Within rev-vdW-DF2, SiHCl₃* → SiHCl₂* + Cl* on CoSi(100) (Co/Si-terminated) with 0.6 nm⁻² of preadsorbed 1,4-diisopropyl-1,4-diazabutadiene (1.56 nm² cell, iPr-dad: 1,4-diisopropyl-1,4-diazabutadiene) (remark: this method missed its lab check on clean surfaces' barriers; the clean surface's value is doubtful; the clean surface's cell may differ in width) is found to have a change in transition-state energy from the clean surface, with both energies relative to the gas of -0.27 eV.

Within rev-vdW-DF2, the dissociation of adsorbed SiHCl₃ into adsorbed SiCl₃ and H on the F-covered, Si-terminated NbSi₂(101̄2) surface (16.3 F nm⁻²) (slab cell with a surface area of 1.53 nm²) (remark: this method missed its lab check on clean surfaces' barriers; the layer has a lower arrangement that the search missed; the barrier may be too high, as the path starts above the reactants' lowest state; the surface itself rearranges; the layer rearranges into a higher form than its reference, and a lower one may exist; may include a further rebuilding of the surface; the clean surface's value is doubtful) is found to have a change in transition-state energy from the clean surface, with both energies relative to the gas of 3.40 eV.

the reaction NH3* → NH2* + H* on Mo(321) precovered with 1.8 acac per nm² (1.67 nm² cell, acac: acetylacetonate) was studied in r2SCAN+rVV10//rev-vdW-DF2 (remark: the same calculation in rev-vdW-DF2 missed its lab check on clean surfaces' barriers; the layer has a lower arrangement that the search missed; the clean surface's cell may differ in width), where its change in transition-state energy from the clean surface, with both energies relative to the gas equals 0.02 eV.

Within optB88-vdW//rev-vdW-DF2, the reaction Ni(Me-amd)* → Ni* + Me-amd* on Si-terminated NiSi2(111) precovered with 5.2 Cl per nm² (1.15 nm² cell, Me-amd: N,N'-dimethylacetamidinate) (remark: the same calculation in rev-vdW-DF2 missed its lab check on clean surfaces' barriers; the clean surface was searched harder than the layer) is found to have a change in transition-state energy from the clean surface, with both energies relative to the gas of 0.01 eV.

the reaction Ir(Me-amd)(CO)2* → Ir(CO)2* + Me-amd* on Ir(111) precovered with 23.0 B per nm² (1.61 nm² cell, Me-amd: N,N'-dimethylacetamidinate) was studied in optB88-vdW//rev-vdW-DF2 (remark: the same calculation in rev-vdW-DF2 missed its lab check on clean surfaces' barriers; the layer has a lower arrangement that the search missed; the barrier may be far too high, as the path may not begin at the reactant's lowest pose; the search may have missed a lower arrangement of the layer; DFT didn't follow the whole path; it binds differently on the clean surface), where its change in transition-state energy from the clean surface, with both energies relative to the gas equals 1.14 eV.

the reaction RhF6* → RhF5* + F* on Si-terminated MnP-type RhSi(011) (axes b < a < c) precovered with 3.8 N(CH3)2 per nm² (slab cell with a surface area of 1.58 nm²) was studied in rev-vdW-DF2 (remark: this method missed its lab check on clean surfaces' barriers; the layer rearranges into a higher form than its reference, and a lower one may exist; the clean surface's value is doubtful), where its change in transition-state energy from the clean surface, with both energies relative to the gas equals -0.45 eV.

Within rev-vdW-DF2, the reaction AlI3* → AlI2* + I* on Al-terminated θ-CuAl2(001) precovered with 15.7 Al per nm² (slab cell with a surface area of 1.46 nm²) (remark: this method missed its lab check on clean surfaces' barriers; the clean surface's value is doubtful) is found to have a change in transition-state energy from the clean surface, with both energies relative to the gas of 0.24 eV.

Within r2SCAN+rVV10//rev-vdW-DF2, the reaction Ru(dmpd)2* → Ru(CH3C(CH2)CHC(CH2)CH2)(dmpd)* + H* on Ru(10-15) precovered with 5.9 O per nm² (1.69 nm² cell, dmpd: 2,4-dimethylpentadienyl) (remark: the same calculation in rev-vdW-DF2 missed its lab check on clean surfaces' barriers; the layer rearranges into a higher form than its reference, and a lower one may exist; the search may have missed a lower arrangement of the layer; it binds differently on the clean surface) is found to have a change in transition-state energy from the clean surface, with both energies relative to the gas of 1.83 eV.

Within RPBE//rev-vdW-DF2, the reaction Ti(CH3)2Cp2* → Ti(cyclo[CCHCHCHCH])(CH3)2(Cp)* + H* on Si-terminated C54-TiSi2(111) precovered with 8.8 Si per nm² (slab cell with a surface area of 1.82 nm²) (remark: the search may have missed a lower arrangement of the layer; the clean surface was searched harder than the layer) is found to have a change in transition-state energy from the clean surface, with both energies relative to the gas of -0.45 eV.

Within rev-vdW-DF2, the dissociation of adsorbed Al(CH₃)₂Cl into adsorbed Al(CH₃)₂ and Cl on the C-covered, Al-terminated Al₃Ta(110) surface (8.6 C nm⁻²) (slab cell with a surface area of 1.4 nm²) (remark: this method missed its lab check on clean surfaces' barriers; the layer has a lower arrangement that the search missed; the surface itself rearranges; may include a further rebuilding of the surface; the clean surface was searched harder than the layer; the clean surface's value is doubtful; further bonds break past the saddle) is found to have a change in transition-state energy from the clean surface, with both energies relative to the gas of -1.54 eV.

HCN* → CN* + H* on Si-terminated Mo₃Si(110) with 17.7 Si/nm² preadsorbed (slab cell with a surface area of 1.35 nm²) was studied in optB88-vdW//rev-vdW-DF2 (remark: the same calculation in rev-vdW-DF2 missed its lab check on clean surfaces' barriers; the surface itself rearranges; the search may have missed a lower arrangement of the layer; the clean surface was searched harder than the layer; the saddle is mainly another motion than the bond's breaking), where its change in transition-state energy from the clean surface, with both energies relative to the gas equals 0.55 eV.

Within rev-vdW-DF2, the reaction SiH3CH3* → SiH2CH3* + H* on Si-terminated PtSi(011) (axes b < a < c) precovered with 3.8 CH3 per nm² (1.58 nm² cell) (remark: this method missed its lab check on clean surfaces' barriers; it binds differently on the clean surface) is found to have a change in transition-state energy from the clean surface, with both energies relative to the gas of 0.15 eV.

Within r2SCAN+rVV10//rev-vdW-DF2, the reaction Mo((CH3)3CN)2(N(CH3)2)2* → Mo((CH3)3CN)2(CH3NCH2)(N(CH3)2)* + H* on Si-terminated tetragonal MoSi2(112) precovered with 3.6 I per nm² (slab cell with a surface area of 1.65 nm²) (remark: the same calculation in rev-vdW-DF2 missed its lab check on clean surfaces' barriers; it binds differently on the clean surface) is found to have a change in transition-state energy from the clean surface, with both energies relative to the gas of 0.59 eV.

the reaction SiH3N(CH3)2* → N(CH3)2* + SiH3* on Si-terminated IrSi(011) (axes b < a < c) precovered with 3.8 N(CH3)2 per nm² (slab cell with a surface area of 1.57 nm²) was studied in optB88-vdW//rev-vdW-DF2 (remark: the same calculation in rev-vdW-DF2 missed its lab check on clean surfaces' barriers; the layer rearranges into a higher form than its reference, and a lower one may exist; only an estimate, as no saddle converged; the clean surface's value is doubtful), where its change in transition-state energy from the clean surface, with both energies relative to the gas equals 0.95 eV.

the reaction AlCl₃* → AlCl₂* + Cl* on Al/Ni-terminated NiAl(110) with 2.4 dmap (1-dimethylamino-2-propoxide) per nm² preadsorbed (1.64 nm² cell, dmap: 1-dimethylamino-2-propoxide) was studied in rev-vdW-DF2 (remark: this method missed its lab check on clean surfaces' barriers; the layer has a lower arrangement that the search missed; the saddle has no imaginary mode on a rigid slab; the layer rearranges into a higher form than its reference, and a lower one may exist; the clean surface's cell may differ in width), where its change in transition-state energy from the clean surface, with both energies relative to the gas equals -0.69 eV.

Within optB88-vdW//rev-vdW-DF2, the reaction NiCp2* → Ni(cyclo[CCHCHCHCH])(Cp)* + H* on Ni/Si-terminated NiSi(111) precovered with 7.8 Ni per nm² (slab cell with a surface area of 1.54 nm²) (remark: the same calculation in rev-vdW-DF2 missed its lab check on clean surfaces' barriers; the barrier may be far too high, as the path may not begin at the reactant's lowest pose; it binds differently on the clean surface) is found to have a change in transition-state energy from the clean surface, with both energies relative to the gas of -1.02 eV.

the reaction Rh(cod)(Cp)* → Rh(Cp)* + cod* on Rh(111) precovered with 1.3 (Cp) per nm² (1.57 nm² cell, cod: 1,5-cyclooctadiene) was studied in RPBE//rev-vdW-DF2 (remark: DFT didn't follow the whole path; the clean surface's value is doubtful), where its change in transition-state energy from the clean surface, with both energies relative to the gas equals 0.42 eV.

the reaction WOF4* → WOF3* + F* on Si-terminated tetragonal WSi2(112) precovered with 12.1 O per nm² (1.24 nm² cell) was studied in r2SCAN+rVV10//rev-vdW-DF2 (remark: the same calculation in rev-vdW-DF2 missed its lab check on clean surfaces' barriers; the barrier may be too high, as the path starts above the reactants' lowest state; the surface itself rearranges; the layer rearranges into a higher form than its reference, and a lower one may exist; may include a further rebuilding of the surface; DFT didn't follow the whole path; an earlier saddle may be higher; the clean surface's value is doubtful), where its change in transition-state energy from the clean surface, with both energies relative to the gas equals 0.14 eV.

the reaction HCl* → Cl* + H* on Ru/Si-terminated CsCl-type RuSi(110) precovered with 8.2 Cl per nm² (slab cell with a surface area of 0.97 nm²) was studied in rev-vdW-DF2 (remark: this method missed its lab check on clean surfaces' barriers; the layer has a lower arrangement that the search missed; the surface itself rearranges; the layer rearranges into a higher form than its reference, and a lower one may exist; the search may have missed a lower arrangement of the layer; it binds differently on the clean surface), where its change in transition-state energy from the clean surface, with both energies relative to the gas equals 0.56 eV.

Within optB88-vdW//rev-vdW-DF2, TaCl₅* + Si* → TaCl₄* + SiCl* on TaSi₂(101̄2) (Si termination, precovered with 11.8 Si per nm²) (slab cell with a surface area of 1.53 nm²) (remark: the same calculation in rev-vdW-DF2 missed its lab check on clean surfaces' barriers; the surface itself rearranges; the clean surface was searched harder than the layer) is found to have a change in transition-state energy from the clean surface, with both energies relative to the gas of 0.10 eV.

Within RPBE//rev-vdW-DF2, the elementary step Co(CO)* → CO* + Co* on an Si-terminated CoSi₂(111) slab carrying 16.1 preadsorbed Si per nm² (slab cell with a surface area of 1.12 nm²) (remark: the saddle has no imaginary mode on a rigid slab; the top lies below the separated reactants or products) is found to have a change in transition-state energy from the clean surface, with both energies relative to the gas of 0.96 eV.

Within rev-vdW-DF2, the reaction AlCl3* → AlCl2* + Cl* on Al/Co-terminated CoAl(110) precovered with 6.6 Cl per nm² (0.91 nm² cell) (remark: this method missed its lab check on clean surfaces' barriers; the saddle has no imaginary mode on a rigid slab; the layer rearranges into a higher form than its reference, and a lower one may exist) is found to have a change in transition-state energy from the clean surface, with both energies relative to the gas of 1.34 eV.